compound & symmetry & method & calculated least direct gap by G0W0 with spin-orbit coupling [eV] & calculated excess of the least direct gap over the band gap by G0W0 with spin-orbit coupling [eV] \\
\hline
NaBaIrH6 & F-43m & G₀W₀@r2SCAN (with r2SCAN's spin-orbit coupling added) & 4.97 & 0.09 \\
La2GeI2 & P-3m1 & G₀W₀@r2SCAN (with r2SCAN's spin-orbit coupling added) & 0.72 & 0.17 \\